Zr2BiO2 (I4/mmm), neutral Zr-on-Bi antisite, 25-atom cell, from the pure elements by rSCAN (remark: doubtful: it includes the strain energy of another functional's geometry) => ΔEf 2.73 eV
ScAgAs2 (P4/nmm), (100) surface, 9.6 Å film by r2SCAN+SOC (remark: doubtful: it includes the strain energy of another functional's geometry) => surface energy γ 1.10 J m⁻²